Computed values

r²SCAN+rVV10 run on a shorted capacitor of polar (Pca21) HfO2 (001) between Mo(110) electrodes, 8 cation planes thick, bcc Mo strained to fit the film, abrupt single-domain model, polarization counted from cubic fluorite, with 1 O added for each outermost cation at its top interface, polarized away from the top interface (remark: not checked against measurements) finished: out-of-plane polarization ratio P_mid-film/P_bulk = 100 %
r²SCAN+rVV10 run on ferroelectric orthorhombic (Pca2_1) Hf0.5Zr0.5O2(111) sandwiched between short-circuited Pt(111) electrodes, 6 cation planes thick, ordered alloy, fcc Pt strained to fit the film, abrupt single-domain model, polarization counted from cubic fluorite, with 1 O removed for each outermost cation at its top interface, polarized toward the top interface (remark: not checked against measurements; an electrode reconstructed; the film became polar in the plane at an interface) finished: out-of-plane polarization ratio P_mid-film/P_bulk = 59 %
r²SCAN+rVV10 run on wurtzite Al0.86Sc0.14N(0001) thin-film capacitor with its top and bottom Ir(111) electrodes shorted together, 8 cation planes thick, ordered alloy with zigzag chains of the rarer cation, fcc Ir strained to fit the film, abrupt single-domain model (remark: not checked against measurements) finished: out-of-plane polarization ratio P_mid-film/P_bulk = 101 %